Simulation summary

Q: What does PET-MAD scaled to r2SCAN, in a cluster expansion on structures that the potential relaxed and DFT didn't give for tetragonal MgZrSb (P4/nmm, No. 129) (pair: Mg Zr)?
A: The degree of antisite disorder at T = 1000 K from an ML-potential cluster expansion rescaled to DFT is 0.0 % and the ordering energy from an MLIP-based cluster expansion, scaled to DFT is 160 meV/atom.

Task: estimate the PET-OMATPES, in a cluster expansion on structures that the potential relaxed and DFT didn't result for orthorhombic CoNi2Si6 (Immm, No. 71) (pair: Co Ni) (remark: not scaled to DFT).
Answer: degree of antisite disorder at T = 1000 K from an ML-potential cluster expansion rescaled to DFT 66.7 % and ordering energy from an MLIP-based cluster expansion, scaled to DFT 4 meV/atom